Computed values

compound, case, theory, remark, result
the gas-phase dissociative electron attachment e⁻ + ZrF4(NCMe) → ZrF3(NCMe) + F⁻, NCMe: acetonitrile, r2SCAN-D4//ωB97X-D3(BJ), not checked against measurements, thermochemical threshold energy at 0 K 2.87 eV
"Cu(acac)2* → Cu(acac)* + acac* step on θ-phase CuAl2(001), Al-terminated, bearing 2.7 adsorbed CH3CH(CH2)CH3 per nm²", "1.83 nm² cell, acac: acetylacetonate", harmonic transition-state theory on rev-vdW-DF2, "this method missed its lab check on clean surfaces' barriers; the surface itself rearranges; the layer rearranges into a higher form than its reference, and a lower one may exist; the search may have missed a lower arrangement of the layer; may be too fast, as any rise to the separated fragments isn't counted", "log10 of the reaction probability per collision from the gas (300 °C, if the layer doesn't block it) 0.0"